Computed values

SiSn (P-3m1), -2% uniaxial strain along [11-20]; DFT (PBEsol) (remark: doubtful: the gap is so narrow that the bands may be crossed or inverted); calculated smallest direct gap: 0.144 eV